Calculated properties

r2SCAN predicts that orthorhombic Bi2O6Se in Ccce has an energy of formation of -1.09 eV/atom.
MACE-MPA-0 (machine-learned potential) gives tetragonal CuNiSi2Ti in I-4m2 an energy of formation of -0.49 eV/atom.
PET-OMat-S (machine-learned potential) gives hexagonal RuZnZr in P-62m an energy of formation of -0.38 eV/atom.
r²SCAN+D3(BJ)-ATM predicts that monoclinic LiNb3O8 in Cm (remark: doubtful: it includes the strain energy of another functional's geometry) has an energy of formation of -2.80 eV/atom.
PBEsol gives tetragonal BaEu4Na in P4/mmm an energy of formation of 0.06 eV/atom.
rMS-RPBEl gives rhombohedral NSc2 in R-3m an energy of formation of -1.17 eV/atom.
r2SCAN predicts that orthorhombic Fe2IrPb4RuSr2 in C222 (remark: doubtful) has an energy of formation of 0.04 eV/atom.
MACE-MPA-0 (machine-learned potential) gives trigonal N3NbTiZr in P3m1 an energy of formation of -1.48 eV/atom.
LDA predicts that hexagonal BMg3N3 in P63/m has an energy of formation of -1.12 eV/atom.
optB88-vdW gives Rb2NaRhI4Br2 in C2/m an energy of formation of -1.37 eV/atom.
r2SCAN gives TaVN in P31m an energy of formation of -1.02 eV/atom.
SCAN+rVV10 predicts that cubic Cd4S3Te in P-43m has an energy of formation of -0.67 eV/atom.